The (111) surface of RaF2 (space group Fm-3m) (11.0 Å film) was studied in HSE06, where its mean distance to the closest neighbouring atom equals 2.732 Å, its slab thickness between the outermost nuclei equals 8.964 Å and its minimum distance between any two atoms equals 2.727 Å.